First-principles data

RuRhAlSi (ruthenium rhodium aluminum silicide) (space group F-43m, No. 216), Va_Al⁰, simulation box of 32 atoms
functional: PBEsol
electronic density of states near the Fermi level (within about 0.4 eV): 0.174 states/eV per atom

Heusler Ni₂CuSn
functional: PBEsol
electronic density of states near the Fermi level (within about 0.4 eV): 0.575 states/eV per atom